Calculated properties

When ScAu$_{2}$Al (space group P6$_{3}$/mmc) is calculated with r²SCAN, the E$_{f}$ is -0.8 eV/atom.

We ran r2SCAN+rVV10 on Rb$_{2}$Cd$_{2}$SeS$_{2}$ (space group C2/m) and found that its E$_{f}$ is -1.0 eV/atom.

When Tl$_{3}$La$_{2}$CeTe$_{6}$ (space group C2/m) is calculated with r2SCAN+rVV10, the E$_{f}$ is -1.3 eV/atom.

We ran r2SCAN+rVV10 on Zn2TeSe (space group P-4m2) and found that its E$_{f}$ is -0.7 eV/atom.

When V$_{2}$WRh$_{5}$ (space group Pbam) is calculated with r²SCAN, the E$_{f}$ is -0.3 eV/atom.

When Fe$_{4}$Ni$_{3}$Pt (space group Pmma) is calculated with r²SCAN, the E$_{f}$ is -0.1 eV/atom.

We ran r²SCAN on LaWN$_{3}$ (space group Amm2) and found that its E$_{f}$ is -1.2 eV/atom.

We ran r2SCAN+rVV10 on CsBaZnBr$_{5}$ (space group C2/c) and found that its E$_{f}$ is -1.8 eV/atom.

We ran r2SCAN+rVV10 on Y$_{2}$GeCl$_{8}$ (space group C2/m) and found that its E$_{f}$ is -2.2 eV/atom.

We ran r2SCAN+rVV10 on C$_{11}$H$_{11}$BrN$_{2}$O$_{2}$ (space group P2$_{1}$) and found that its E$_{f}$ is -0.2 eV/atom.

We ran r²SCAN on ZrNi$_{2}$Ir (space group Pmmn) and found that its E$_{f}$ is -0.5 eV/atom.

We ran r2SCAN+rVV10 on RbLaCdS$_{3}$ (space group Cmcm) and found that its E$_{f}$ is -1.7 eV/atom.

When KMgScS$_{3}$ (space group P2$_{1}$/m) is calculated with r2SCAN+rVV10, the E$_{f}$ is -1.8 eV/atom.

We ran r²SCAN on Nb$_{5}$Rh$_{6}$Au (space group Immm) and found that its E$_{f}$ is -0.4 eV/atom.

We ran r2SCAN+rVV10 on Gd2Ti2O5Te2 (space group I4/mmm) and found that its E$_{f}$ is -2.9 eV/atom.

When BaSiF (space group R$\bar{3}$m) is calculated with r²SCAN, the E$_{f}$ is -2.2 eV/atom.